{"compound": "monoclinic VNi2PO7", "space_group": "No. 8", "method": "PBEsol+DMFT", "largest paramagnetic-state d-shell local moment at long times [μB]": 1.881, "maximum short-time (τ = 0) d-shell moment [μB]": 1.915}
{"compound": "tetragonal Mn3Ge", "space_group": "No. 139", "method": "PBEsol+DMFT", "remark": "not the ground state", "largest paramagnetic-state d-shell local moment at long times [μB]": 2.303, "maximum short-time (τ = 0) d-shell moment [μB]": 2.837}
{"compound": "NiPSe3", "space_group": "C2/m", "system": "+2.4% biaxial strain in the (001) plane", "method": "PBEsol+DMFT", "remark": "not the ground state", "largest paramagnetic-state d-shell local moment at long times [μB]": 1.805, "maximum short-time (τ = 0) d-shell moment [μB]": 1.871}
{"compound": "CrNiP", "space_group": "P-62m", "method": "PBEsol+DMFT", "largest paramagnetic-state d-shell local moment at long times [μB]": 2.348, "maximum short-time (τ = 0) d-shell moment [μB]": 2.942}
{"compound": "MnAlSi", "space_group": "I4/mmm", "method": "PBEsol+DMFT", "largest paramagnetic-state d-shell local moment at long times [μB]": 0.307, "maximum short-time (τ = 0) d-shell moment [μB]": 1.786, "quasi-particle mass in units of the bare band mass": 1.268}
{"compound": "monoclinic Nb2Pd intermetallic", "space_group": "No. 12", "method": "PBEsol+DMFT", "largest paramagnetic-state d-shell local moment at long times [μB]": 0.097, "maximum short-time (τ = 0) d-shell moment [μB]": 1.742, "quasi-particle mass in units of the bare band mass": 1.107}
{"compound": "Ru2GaAl", "space_group": "Fm-3m", "method": "PBEsol+DMFT", "largest paramagnetic-state d-shell local moment at long times [μB]": 0.150, "maximum short-time (τ = 0) d-shell moment [μB]": 1.437, "quasi-particle mass in units of the bare band mass": 1.220}
{"compound": "Pb2BiNbO6", "space_group": "P4/mmm", "method": "PBEsol+DMFT", "largest paramagnetic-state d-shell local moment at long times [μB]": 0.183, "maximum short-time (τ = 0) d-shell moment [μB]": 1.421, "quasi-particle mass in units of the bare band mass": 1.126}
{"compound": "tetragonal Sc2TiMgN (scandium titanium magnesium nitride)", "space_group": "No. 123", "method": "PBEsol+DMFT", "largest paramagnetic-state d-shell local moment at long times [μB]": 0.260, "maximum short-time (τ = 0) d-shell moment [μB]": 1.645, "quasi-particle mass in units of the bare band mass": 1.157}
{"compound": "cubic MgTiIrGa intermetallic", "space_group": "No. 216", "method": "PBEsol+DMFT", "largest paramagnetic-state d-shell local moment at long times [μB]": 0.000, "maximum short-time (τ = 0) d-shell moment [μB]": 1.628}
{"compound": "β-niobium hemicarbide", "space_group": "No. 162", "method": "PBEsol+DMFT", "largest paramagnetic-state d-shell local moment at long times [μB]": 0.090, "maximum short-time (τ = 0) d-shell moment [μB]": 1.691, "quasi-particle mass in units of the bare band mass": 1.087}
{"compound": "Heusler GaFe2Cr", "method": "PBEsol+DMFT", "largest paramagnetic-state d-shell local moment at long times [μB]": 1.231, "maximum short-time (τ = 0) d-shell moment [μB]": 2.318, "quasi-particle mass in units of the bare band mass": 2.274}
{"compound": "α-titanium(III) bromide", "method": "PBEsol+DMFT", "largest paramagnetic-state d-shell local moment at long times [μB]": 0.998, "maximum short-time (τ = 0) d-shell moment [μB]": 1.453}
{"compound": "orthorhombic Ru3RhAl4 intermetallic", "space_group": "No. 65", "method": "PBEsol+DMFT", "largest paramagnetic-state d-shell local moment at long times [μB]": 0.121, "maximum short-time (τ = 0) d-shell moment [μB]": 1.384, "quasi-particle mass in units of the bare band mass": 1.169}
{"compound": "tetragonal Co4Ni intermetallic", "space_group": "No. 87", "method": "PBEsol+DMFT", "largest paramagnetic-state d-shell local moment at long times [μB]": 0.885, "maximum short-time (τ = 0) d-shell moment [μB]": 1.647, "quasi-particle mass in units of the bare band mass": 2.452}
{"compound": "cubic Cu7Co intermetallic", "space_group": "No. 225", "method": "PBEsol+DMFT", "remark": "not the ground state", "largest paramagnetic-state d-shell local moment at long times [μB]": 1.240, "maximum short-time (τ = 0) d-shell moment [μB]": 1.686, "quasi-particle mass in units of the bare band mass": 3.446}
{"compound": "tetragonal Mo2RhAl intermetallic", "space_group": "No. 123", "method": "PBEsol+DMFT", "largest paramagnetic-state d-shell local moment at long times [μB]": 0.092, "maximum short-time (τ = 0) d-shell moment [μB]": 1.763, "quasi-particle mass in units of the bare band mass": 1.126}
{"compound": "Ti3ZnIn2", "space_group": "P4/mmm", "method": "PBEsol+DMFT", "largest paramagnetic-state d-shell local moment at long times [μB]": 0.464, "maximum short-time (τ = 0) d-shell moment [μB]": 1.750, "quasi-particle mass in units of the bare band mass": 1.471}
{"compound": "orthorhombic TaWV2S8 (tantalum tungsten vanadium sulfide)", "space_group": "No. 25", "system": "(010)-plane biaxial strain: +2.4%", "method": "PBEsol+DMFT", "largest paramagnetic-state d-shell local moment at long times [μB]": 0.924, "maximum short-time (τ = 0) d-shell moment [μB]": 1.960, "quasi-particle mass in units of the bare band mass": 1.656}
{"compound": "LaScNi2Sn2", "space_group": "P-3m1", "method": "PBEsol+DMFT", "largest paramagnetic-state d-shell local moment at long times [μB]": 0.055, "maximum short-time (τ = 0) d-shell moment [μB]": 0.988, "quasi-particle mass in units of the bare band mass": 1.186}
{"compound": "Ti4C5", "space_group": "I4/m", "method": "PBEsol+DMFT", "largest paramagnetic-state d-shell local moment at long times [μB]": 0.030, "maximum short-time (τ = 0) d-shell moment [μB]": 1.475, "quasi-particle mass in units of the bare band mass": 1.022}
{"compound": "YNiZn4", "space_group": "R3m", "method": "PBEsol+DMFT", "largest paramagnetic-state d-shell local moment at long times [μB]": 0.048, "maximum short-time (τ = 0) d-shell moment [μB]": 0.925, "quasi-particle mass in units of the bare band mass": 1.063}
{"compound": "Mn2CoPt", "space_group": "P4/mmm", "method": "PBEsol+DMFT", "largest paramagnetic-state d-shell local moment at long times [μB]": 2.306, "maximum short-time (τ = 0) d-shell moment [μB]": 2.904}
{"compound": "tetragonal BaMnSi (barium manganese silicide)", "space_group": "No. 129", "method": "PBEsol+DMFT", "largest paramagnetic-state d-shell local moment at long times [μB]": 3.122, "maximum short-time (τ = 0) d-shell moment [μB]": 3.370}